DFT results

Compound	Case	Functional	Remark	Thermodynamic transition level ε(+2/+1) relative to the valence band maximum of amorphous In$_{2}$O$_{3}$ [eV]	Thermodynamic transition level ε(+2/0) relative to the valence band maximum of amorphous In$_{2}$O$_{3}$ [eV]
vacant O site near the boundary between non-crystalline HfO$_{2}$ and non-crystalline In$_{2}$O$_{3}$	a-In$_{2}$O$_{3}$ side of interface 1, d = 0.6 Å	HSE06	one site in one model; one charge is only metastable; the glass itself may hold the carrier; a lower structure may be missing; this method missed its lab check	2.83	2.36